{"compound": "CsDyTe4 (cesium dysprosium telluride)", "space_group": "P4/nbm", "method": "HSE06", "remark": "4f levels left out", "calculated energy band gap [eV]": 0.7}
{"compound": "CsRbK2Sb2O5", "space_group": "Cm", "method": "r2SCAN", "calculated energy band gap [eV]": 3.3}
{"compound": "K3Li2Ba3Al4O2(BO3)6F", "space_group": "P-62c", "method": "HSE06", "calculated energy band gap [eV]": 5.9}
{"compound": "Ta4S9Br8", "space_group": "I4mm", "method": "HSE06", "calculated energy band gap [eV]": 1.8}